{"compound": "Rb2PdF3Br", "space_group": "Amm2", "method": "DFT-PBEsol", "enthalpy of formation [eV/atom]": -1.94}